DFT results

1. amorphous InGaZnO4, O atom (bonded to 2 Ga and 1 Zn; 2.68 Å from the defect) at interstitial H (charge -1; as H on metal; nearest metals Ga at 1.9 Å, In at 1.9 Å, Ga at 3.2 Å, Ga at 3.2 Å and Ga at 3.4 Å): r2SCAN (remark: such values missed their lab check; a learned potential made the glass; usually not the lowest form at this charge; includes a lasting rearrangement of the glass) quadrupole coupling C_Q of ¹⁷O 4.13 MHz, field-gradient asymmetry η 0.69